Calculated properties

ωB97M-V//ωB97X-D3(BJ) run on GeBr₂⁺ + Cl + 2e⁻ channel in electron ionization of gaseous GeClBr₂ (remark: not checked against measurements) finished: 0 K thermochemical limit for the reaction = 11.64 eV
ωB97M-V//ωB97X-D3(BJ) run on the gas-phase dissociative electron attachment e⁻ + CH2FCH2F → CH2FCH2⁻ (as loosely held pieces) + F, parent molecule: 1,2-difluoroethane (remark: not checked against measurements) finished: 0 K thermochemical limit for the reaction = 2.99 eV
CCSD(T)//ωB97X-D3(BJ) run on Cl⁻ formation from gaseous AsO₂Cl by electron-induced ion-pair dissociation, leaving AsO₂⁺ (remark: not checked against measurements) finished: 0 K thermochemical limit for the reaction = 9.79 eV
PBE0-D3(BJ)//ωB97X-D3(BJ) run on PtF₅⁺ + F + 2e⁻ channel in electron ionization of gaseous PtF₆ (remark: not checked against measurements) finished: 0 K thermochemical limit for the reaction = 15.07 eV
r2SCAN-D4//ωB97X-D3(BJ) run on gas-phase reaction e + IrO₂F₂ → IrOF₂ + O⁺ + 2e (remark: not checked against measurements) finished: 0 K thermochemical limit for the reaction = 17.42 eV
r2SCAN-D4//ωB97X-D3(BJ) run on the gas-phase ion-pair formation e⁻ + CClI3 → CI3⁺ + Cl⁻ + e⁻ (remark: not checked against measurements) finished: 0 K thermochemical limit for the reaction = 6.46 eV
B2GP-PLYP-D3(BJ)//ωB97X-D3(BJ) run on gas-phase dissociative electron attachment e⁻ + Hf(NEt2)4 → Hf(NEt2)3⁻ + NEt2 (remark: not checked against measurements) finished: 0 K thermochemical limit for the reaction = 4.14 eV
ωB97M-V//ωB97X-D3(BJ) run on the gas-phase dissociative electron attachment e⁻ + HCOOH → HOCO + H⁻, parent molecule: formic acid (remark: not checked against measurements) finished: 0 K thermochemical limit for the reaction = 3.48 eV
CCSD(T)//ωB97X-D3(BJ) run on gas-phase dissociative ionization e⁻ + AlMe2(NH3) → AlMe2⁺ + NH3 + 2 e⁻ (remark: not checked against measurements) finished: 0 K thermochemical limit for the reaction = 7.04 eV
ωB97M-V//ωB97X-D3(BJ) run on gas-phase reaction e + CBr₂ → CBr + Br⁺ + 2e finished: 0 K thermochemical limit for the reaction = 14.34 eV
B2GP-PLYP-D3(BJ)//ωB97X-D3(BJ) run on gas-phase dissociative electron attachment e⁻ + Ge(CH2SiMe3)Cl3 → GeCl3 + CH2SiMe3⁻ (remark: not checked against measurements) finished: 0 K thermochemical limit for the reaction = 2.69 eV
ωB97M-V//ωB97X-D3(BJ) run on gas-phase dissociative electron attachment e⁻ + TiCp(NMe2)3 → TiCp(NMe2)2 + NMe2⁻ (remark: not checked against measurements) finished: 0 K thermochemical limit for the reaction = 2.14 eV